r2SCAN meta-GGA gives ramsdellite titanium dioxide in No. 62 (+1.2% isotropic strain within the (100) plane) a longest center-to-vertex distance in the O coordination polyhedron of 2.091 Å and a lattice strain Δd/d_0 of the (100) planes of -0.903 %.

r2SCAN meta-GGA gives monoclinic Ba2BiO6Ta (uniaxial strain ε = -1% along [001]) a longest center-to-vertex distance in the O coordination polyhedron of 1.997 Å and a mean strain normal to the load axis of 0.355 %.

r2SCAN meta-GGA gives orthorhombic zirconium molybdate (+1.6% isotropic strain within the (001) plane) a longest center-to-vertex distance in the O coordination polyhedron of 2.049 Å and a lattice strain Δd/d_0 of the (001) planes of -1.001 %.

DFT (PBEsol) gives AgOTe in No. 1 (-3% isotropic strain within the (001) plane) a longest center-to-vertex distance in the O coordination polyhedron of 1.915 Å and a lattice strain Δd/d_0 of the (001) planes of 4.278 %.

r2SCAN+D3(BJ) gives CN2OS2 in No. 19 (pressure: 1 GPa) a longest center-to-vertex distance in the O coordination polyhedron of 1.466 Å and a volume change of -7.163 %.

r2SCAN meta-GGA predicts that sinoite (disilicon dinitride oxide) (uniaxial strain ε = -0.5% along [001]) has a longest center-to-vertex distance in the O coordination polyhedron of 1.625 Å and a mean strain normal to the load axis of 0.056 %.

r2SCAN meta-GGA gives MgO4Zn3 in No. 65 (uniaxial strain ε = -1.2% along [100]) a longest center-to-vertex distance in the O coordination polyhedron of 2.168 Å and a mean strain normal to the load axis of 0.362 %.